First-principles data

Within r2SCAN+rVV10, rhombohedral Bi₁₀Te₃ (bismuth telluride) in R3̄m is found to have an axial strain ε_a (%) at a volume strain of 1% of 0.15 and a % change in c per 1% change in cell volume of 0.70.